Simulation summary

Within r2SCAN+rVV10, CsTaCl6 (C2/c) is found to have a quadrupole coupling size (Ta) of 90.4 MHz and a highest NQR line (Ta) of 19.0 MHz.
Within r2SCAN meta-GGA, trigonal BaZn3(BO3)2F2 (P-3) is found to have a quadrupole coupling size (B) of 2.61 MHz, a highest NQR line (B) of 1.31 MHz, a field gradient Vzz (O) of 5.29 ×10²¹ V/m², a field gradient's asymmetry (O) of 0.81, a quadrupole coupling size (O) of 3.27 MHz and a highest NQR line (O) of 0.894 MHz.
Within r2SCAN meta-GGA, tetragonal Ba2MgSn7 (P-4m2) is found to have a quadrupole coupling size (Mg) of 0.439 MHz and a highest NQR line (Mg) of 0.132 MHz.
triclinic C16H28O2S2Si4 (P-1) was studied in r2SCAN+rVV10, where its quadrupole coupling size (S) equals 27.1 MHz and its highest NQR line (S) equals 13.8 MHz.
monoclinic C7H8KNO3 (P21/c) was studied in r2SCAN+rVV10, where its quadrupole coupling size (N) equals 3.89 MHz and its highest NQR line (N) equals 3.22 MHz.
Within r2SCAN meta-GGA, orthorhombic PtZnGa2 (Cmcm) is found to have a quadrupole coupling size (Ga) of 15.0 MHz and a highest NQR line (Ga) of 7.71 MHz.
Within r2SCAN meta-GGA, trigonal InGaSiF6 (P3m1) is found to have a quadrupole coupling size (Ga) of 4.08 MHz, a highest NQR line (Ga) of 2.04 MHz, a field gradient Vzz (Si) of 0.25 ×10²¹ V/m² and a field gradient's asymmetry (Si) of 0.00.
Within r2SCAN meta-GGA, ZrNbAs (I4/mmm) is found to have a quadrupole coupling size (Nb) of 65.1 MHz, a highest NQR line (Nb) of 10.8 MHz, a field gradient Vzz (As) of 0.44 ×10²¹ V/m², a field gradient's asymmetry (As) of 0.00, a quadrupole coupling size (As) of 3.33 MHz and a highest NQR line (As) of 1.67 MHz.
Within r2SCAN meta-GGA, tetragonal TiCoPt2 (P4/mmm) is found to have a quadrupole coupling size (Co) of 18.6 MHz and a highest NQR line (Co) of 3.99 MHz.
Within r2SCAN+U, BaMgMnF7 (P21/c) is found to have a quadrupole coupling size (Mg) of 4.55 MHz, a highest NQR line (Mg) of 1.28 MHz, a field gradient Vzz (Mn) of 8.19 ×10²¹ V/m², a field gradient's asymmetry (Mn) of 0.74, a quadrupole coupling size (Mn) of 65.3 MHz and a highest NQR line (Mn) of 18.1 MHz.
trigonal Ag5HgSbO6 (P-31c) was studied in r2SCAN meta-GGA, where its quadrupole coupling size (O) equals 4.30 MHz and its highest NQR line (O) equals 1.28 MHz.
Rb2CuHgCl6 (I4/mmm) was studied in r2SCAN+U+rVV10, where its quadrupole coupling size (Cu) equals 58.2 MHz and its highest NQR line (Cu) equals 29.1 MHz.